Simulation summary

When gaseous PCl2(OEt) (name: dichloro(ethoxy)phosphine) is calculated with ωB97X-D3(BJ), the zero-point vibrational energy is 2.054 eV.
We ran ωB97X-D3(BJ) on gaseous ZnHMe⁺ (doublet, cation of: hydrido(methyl)zinc) and found that its zero-point vibrational energy is 1.045 eV, its lowest harmonic frequency is 233 1/cm and its highest normal-mode frequency (harmonic) is 3229 1/cm.
When gaseous InCl(OMe)⁺ (singlet, cation of: chloro(methoxo)indium) is calculated with ωB97X-D3(BJ), the zero-point vibrational energy is 1.173 eV, the lowest harmonic frequency is 78 1/cm and the highest normal-mode frequency (harmonic) is 3184 1/cm.
We ran ωB97X-D3(BJ) on gaseous MoCp(CO)2(NO) (name: dicarbonyl(cyclopentadienyl)(nitrosyl)molybdenum) and found that its zero-point vibrational energy is 3.015 eV.
We ran ωB97X-D3(BJ) on gaseous Zr(NMe2)(OH)⁻ (doublet, anion of: (dimethylamido)(hydroxo)zirconium) and found that its zero-point vibrational energy is 2.518 eV.
When gaseous Rh(C2H4)(CO) (name: carbonyl(ethylene)rhodium) is calculated with ωB97X-D3(BJ), the zero-point vibrational energy is 1.665 eV.
We ran ωB97X-D3(BJ) on gaseous TaOF⁺ (doublet, cation of: fluorooxotantalum) and found that its zero-point vibrational energy is 0.134 eV.
When gaseous pyridine is calculated with ωB97X-D3(BJ), the zero-point vibrational energy is 2.439 eV.
We ran ωB97X-D3(BJ) on gaseous SnMeI⁻ (doublet, anion of: iodo(methyl)tin) and found that its zero-point vibrational energy is 0.961 eV, its lowest harmonic frequency is 116 1/cm and its highest normal-mode frequency (harmonic) is 3126 1/cm.